We ran r2SCAN+rVV10//rev-vdW-DF2 on the adsorbed-state dissociation Al(CH3CH(CH2)CH3)(CH2CHCH2)* → Al(CH2CHCH2)* + CH3CH(CH2)CH3* on CoAl(110) terminated by both Al and Co (remark: this method puts whole depositions too far uphill; the slab's lower magnetic state isn't used) and found that its reaction energy with each species adsorbed separately is 0.01 eV.
When amorphous gallium zinc oxide (Ga:Zn = 1:2 in atomic ratio) with interstitial hydrogen (156-atom sample no. 2) is calculated with HSE06 + transition-state theory with r2SCAN prefactors (remark: a learned potential made the glass; the activation energy is too high, to judge by measurements), the Ea(D) of the defect (q = +1, 100–400 °C) is 1.47 eV and the log10 D0 (cm²/s), q = +1, 100–400 °C is -2.2.